DFT results

compound; space group; theory; shear modulus μ [GPa]; Young's modulus [GPa]; Poisson's coefficient ν; volumetric mass density [g/cm3]; bulk modulus B [GPa]; universal anisotropy
HoGa2; P6/mmm; r²SCAN; 63.2; 152; 0.20; 8.27; 81.5; 0.17
Ba2IrH5; I4mm; r²SCAN; 19.5; 50.2; 0.28; 5.98; 38.6; 0.37
Zr3NbAl12; P4mm; r²SCAN; 92.5; 219; 0.18; 4.25; 115; 0.08
AuTlSb; Pna21; r2SCAN+rVV10; 18.5; 50.4; 0.36; 11.1; 61.9; 0.48